Ti2Ta (space group P3m1) by EAM (force field) → elastic tensor component C$_{44}$ 37.10 GPa
Hf$_{5}$S$_{9}$Se (space group No. 156) by MACE-MPA-0+D3(BJ) (machine-learned potential) → elastic tensor component C$_{44}$ 7.86 GPa, VRH Poisson's ratio 0.257
SnSi5C4Ge2 (space group P3m1) by PET-OMat-S (machine-learned potential) → elastic tensor component C$_{44}$ 46.21 GPa
rock-salt VN (space group Fm-3m), on the lattice of TiN by DFT-PBEsol (remark: doubtful: the cell's symmetry or starting geometry may have kept it from a lower structure) → elastic tensor component C$_{44}$ 124.2 GPa; vs observed: VN (cubic, Fm-3m): C44 138 GPa (epitaxial single-crystal film on MgO(001), 1.2 um thick, SAW velocity directional variation)
Ge$_{3}$Si$_{3}$N$_{8}$ (space group No. 146) by SevenNet-l3i5 (machine-learned potential) → elastic tensor component C$_{44}$ 103.6 GPa, VRH Poisson's ratio 0.265, Vickers hardness (empirical model) 17.86 GPa, aggregate compressional wave velocity V$_{P}$ 8.950 km/s, transverse elastic wave velocity in the polycrystal 5.064 km/s, Θ$_{D}$ (elastic) 762.0 K
infinite-layer CaFeO$_{2}$ (space group No. 123) by CHGNet 0.3.0 (machine-learned potential) → elastic tensor component C$_{44}$ 15.82 GPa, VRH Poisson's ratio 0.309, aggregate compressional wave velocity V$_{P}$ 5.646 km/s, transverse elastic wave velocity in the polycrystal 2.966 km/s, Θ$_{D}$ (elastic) 421.3 K
β-FeSe (space group No. 129) by r2SCAN+rVV10 (remark: doubtful: the cells may be in different spin or electronic states, so their differences needn't come from the stated change) → elastic tensor component C$_{44}$ 12.74 GPa
Ga2AlNAs2 (space group I-4m2) by DFT-PBE (remark: doubtful) → elastic tensor component C$_{44}$ 54.27 GPa, VRH Poisson's ratio 0.267, Vickers hardness (empirical model) 6.760 GPa, aggregate compressional wave velocity V$_{P}$ 5.432 km/s, transverse elastic wave velocity in the polycrystal 3.061 km/s, Θ$_{D}$ (elastic) 379.1 K